Hf$_{3}$Mo$_{2}$Au (P4/mmm) / DFT (r2SCAN) / E$_{form}$ -0.24 eV atom⁻¹
ordered Mg$_{0.25}$Zn$_{0.75}$Ag (P4/mmm) / DFT (r2SCAN) / E$_{form}$ -0.08 eV atom⁻¹
NaMgNpBr$_{6}$ (P-31c) / r2SCAN+U / E$_{form}$ -1.81 eV atom⁻¹
Ra$_{3}$Ti$_{3}$O$_{8}$ (P-1) / r2SCAN+U / E$_{form}$ -3.13 eV atom⁻¹
Nb$_{12}$SnSb$_{3}$ (Pmmm) / DFT (r2SCAN) / E$_{form}$ -0.33 eV atom⁻¹
Sc$_{4}$Pd$_{3}$Ga$_{16}$ (P4/mmm) / DFT (r2SCAN) / E$_{form}$ -0.53 eV atom⁻¹
Ag$_{2}$(NO$_{3}$)Cl (Pnma) / DFT (r2SCAN) / E$_{form}$ -0.40 eV atom⁻¹
SmCo2Ge2 (#139) / DFT (r2SCAN) / E$_{form}$ -0.56 eV atom⁻¹
Fr2NaBiI6 (Fm-3m) / r2SCAN+rVV10 / E$_{form}$ -1.21 eV atom⁻¹
Y$_{2}$Se$_{2}$S (C2/m) / r2SCAN+rVV10 / E$_{form}$ -2.20 eV atom⁻¹
Ba$_{4}$Sr$_{3}$ (I4/mmm) / DFT (r2SCAN) / E$_{form}$ -0.02 eV atom⁻¹
Fr$_{2}$NaAlP$_{2}$ (Ibam) / r2SCAN+rVV10 / E$_{form}$ -0.68 eV atom⁻¹
CaFe5(O2)(PO4)5 (P-1) / r2SCAN+U / E$_{form}$ -2.21 eV atom⁻¹
Cs$_{2}$PbGa$_{3}$F$_{12}$ (R-3m) / DFT (r2SCAN) / E$_{form}$ -2.79 eV atom⁻¹
Zr2IrAs (P21/m) / DFT (r2SCAN) / E$_{form}$ -1.10 eV atom⁻¹
Sr(OH)Br·4H$_{2}$O (P-1) / r2SCAN+rVV10 / E$_{form}$ -1.38 eV atom⁻¹
Cs$_{2}$Ag$_{2}$PuTe$_{4}$ (C2/m) / r2SCAN+rVV10 / E$_{form}$ -0.97 eV atom⁻¹
Ho2NBr3 (C2/m) / r2SCAN+rVV10 / E$_{form}$ -2.14 eV atom⁻¹
SrMgCdCl$_{6}$ (P-31c) / r2SCAN+rVV10 / E$_{form}$ -2.17 eV atom⁻¹
Mg$_{2}$CoZn$_{3}$ (R-3m) / DFT (r2SCAN) / E$_{form}$ -0.13 eV atom⁻¹
LiYCu2As2 (P-3m1) / DFT (r2SCAN) / E$_{form}$ -0.82 eV atom⁻¹
TaNiP8 (P-31c) / DFT (r2SCAN) / E$_{form}$ -0.33 eV atom⁻¹
SrThN$_{2}$ (R-3m) / DFT (r2SCAN) / E$_{form}$ -1.53 eV atom⁻¹
InMoO$_{4}$ (Cmmm) / r2SCAN+U / E$_{form}$ -1.96 eV atom⁻¹
Rb$_{3}$TiCl$_{6}$ (P-1) / r2SCAN+U+rVV10 / E$_{form}$ -2.14 eV atom⁻¹
cerium pentaphosphate (P1) / r2SCAN+U / E$_{form}$ -2.63 eV atom⁻¹
Y2Sc4C3Bi3 (C2/c) / DFT (r2SCAN) / E$_{form}$ -0.76 eV atom⁻¹
HgCd2F6 (P42/mnm) / DFT (r2SCAN) / E$_{form}$ -2.15 eV atom⁻¹
PbHgIn2I4 (C2/m) / r2SCAN+rVV10 / E$_{form}$ -0.51 eV atom⁻¹
Fr$_{4}$TlF$_{5}$ (I4) / DFT (r2SCAN) / E$_{form}$ -2.58 eV atom⁻¹
Cs2AgZnF6 (I4/mmm) / DFT (r2SCAN) / E$_{form}$ -2.41 eV atom⁻¹
Fr4RhO5 (I4) / DFT (r2SCAN) / E$_{form}$ -1.13 eV atom⁻¹